We ran r2SCAN on HSE06 geometries on Co$_{\mathrm{Al}}$ in aluminium nitride (charge -2, spin 1, about C1 symmetry, nucleus: Al with 4 N at 1.81 to 1.92 Å, 3.02 Å from the atom with the most spin) and found that its quadrupole coupling eQVzz/h of ²⁷Al is -7.15 MHz and its net spin on the atom (in its Voronoi cell) is -0.006 electrons.

We ran PBEsol on HSE06 geometries on Ga on Al's site next to interstitial Cu in alpha-Al2O3 [R-3c] (charge +3, spin 1, about C1 symmetry, nucleus: Al with 6 O at 1.80 to 1.99 Å and 1 Cu at 2.28 Å, 2.28 Å from the atom with the most spin) and found that its quadrupole coupling eQVzz/h of ²⁷Al is -1.02 MHz and its net spin on the atom (in its Voronoi cell) is -0.004 electrons.